| Compound | Space group | System | Method | Remark | Result |
|---|---|---|---|---|---|
| Zn$_{2}$SnSiP$_{4}$ | #82 | interstitial silver | the study of a defect in HSE06 (with r2SCAN's lattice and size correction) | - | donor level below the CBM (HSE06) 0.10 eV; HSE06 acceptor ionisation energy of the defect, measured from the top of the valence band 1.88 eV; depth of the deepest CTL from the closest band edge (HSE06 hybrid functional) 0.10 eV |
| BeCdSi$_{2}$P$_{4}$ | #82 | rhodium at the beryllium position | the study of a defect in HSE06 (with r2SCAN's lattice and size correction) | - | donor level below the CBM (HSE06) 1.61 eV; HSE06 acceptor ionisation energy of the defect, measured from the top of the valence band 1.17 eV; depth of the deepest CTL from the closest band edge (HSE06 hybrid functional) 0.89 eV |
| vanadium pentoxide | #62 | tellurium at the vanadium position | the study of a defect in HSE06 (with r2SCAN+rVV10's lattice and size correction) | - | donor level below the CBM (HSE06) 0.98 eV; HSE06 acceptor ionisation energy of the defect, measured from the top of the valence band 3.04 eV; depth of the deepest CTL from the closest band edge (HSE06 hybrid functional) 0.98 eV |
| Ga$_{2}$GeS | #122 | tellurium at the germanium position | the study of a defect in HSE06 (with r2SCAN's lattice and size correction) | - | donor level below the CBM (HSE06) 0.22 eV; depth of the deepest CTL from the closest band edge (HSE06 hybrid functional) 0.22 eV |
| MgCdZn2Se4 | I-42m | interstitial P | the study of a defect in HSE06 (with r2SCAN+rVV10's lattice and size correction) | - | donor level below the CBM (HSE06) 1.25 eV; HSE06 acceptor ionisation energy of the defect, measured from the top of the valence band 1.64 eV; depth of the deepest CTL from the closest band edge (HSE06 hybrid functional) 1.19 eV |
| Ba3W2O9 | R-3c | Lu on Ba's site | the study of a defect in HSE06 (with r2SCAN's lattice and size correction) | - | donor level below the CBM (HSE06) 1.20 eV; HSE06 acceptor ionisation energy of the defect, measured from the top of the valence band 3.92 eV; depth of the deepest CTL from the closest band edge (HSE06 hybrid functional) 1.20 eV |
| Ca$_{3}$MgO$_{4}$ | #65 | iron at the calcium position | the study of a defect in HSE06 (with r2SCAN's lattice and size correction) | - | donor level below the CBM (HSE06) 3.10 eV; HSE06 acceptor ionisation energy of the defect, measured from the top of the valence band 5.07 eV; depth of the deepest CTL from the closest band edge (HSE06 hybrid functional) 2.54 eV |
| Zn3Se2S | Cc | Ga on Zn's site | a hydrogen-like model (on r2SCAN's band mass) | a hydrogen-like estimate | donor level below the CBM (HSE06) 0.03 eV; depth of the deepest CTL from the closest band edge (HSE06 hybrid functional) 0.03 eV |
| CaTiGeO$_{5}$ | #15 | niobium at the titanium position | the study of a defect in HSE06 (with r2SCAN's lattice and size correction) | - | donor level below the CBM (HSE06) 0.51 eV; depth of the deepest CTL from the closest band edge (HSE06 hybrid functional) 0.51 eV |
| BiInS3 | P21/m | Nb on Bi's site | the study of a defect in HSE06 (with r2SCAN+rVV10's lattice and size correction) | - | donor level below the CBM (HSE06) 0.61 eV; HSE06 acceptor ionisation energy of the defect, measured from the top of the valence band 1.82 eV; depth of the deepest CTL from the closest band edge (HSE06 hybrid functional) 0.85 eV |
| wurtzite ZnO | P63mc | Al on Zn's site | a hydrogen-like model (on r2SCAN's band mass) | a hydrogen-like estimate | donor level below the CBM (HSE06) 0.03 eV; depth of the deepest CTL from the closest band edge (HSE06 hybrid functional) 0.03 eV |
| beta-silicon nitride | - | tellurium at the nitrogen position | the study of a defect in HSE06 (with r2SCAN's lattice and size correction) | - | donor level below the CBM (HSE06) 1.83 eV; HSE06 acceptor ionisation energy of the defect, measured from the top of the valence band 3.94 eV; depth of the deepest CTL from the closest band edge (HSE06 hybrid functional) 1.83 eV |
| Bi$_{4}$As$_{2}$Se$_{3}$ | #164 | germanium at the bismuth position | the study of a defect in HSE06 (with r2SCAN+rVV10's lattice and size correction) | - | donor level below the CBM (HSE06) 0.36 eV; HSE06 acceptor ionisation energy of the defect, measured from the top of the valence band 0.29 eV; depth of the deepest CTL from the closest band edge (HSE06 hybrid functional) 0.29 eV |
| Bi2Te3 | R-3m | Nb on Bi's site | the study of a defect in HSE06 (with r2SCAN+rVV10's lattice and size correction) | - | donor level below the CBM (HSE06) 0.40 eV; HSE06 acceptor ionisation energy of the defect, measured from the top of the valence band 0.82 eV; depth of the deepest CTL from the closest band edge (HSE06 hybrid functional) 0.40 eV |
| carbon subsulfide | #64 | boron at the carbon position | the study of a defect in HSE06 (with r2SCAN+rVV10's lattice and size correction) | - | donor level below the CBM (HSE06) 1.79 eV; HSE06 acceptor ionisation energy of the defect, measured from the top of the valence band 1.34 eV; depth of the deepest CTL from the closest band edge (HSE06 hybrid functional) 1.14 eV |
| Be$_{2}$Sn$_{2}$AsP$_{3}$ | #5 | aluminum at the beryllium position | a hydrogen-like model (on r2SCAN's band mass) | a hydrogen-like estimate | donor level below the CBM (HSE06) 0.03 eV; depth of the deepest CTL from the closest band edge (HSE06 hybrid functional) 0.03 eV |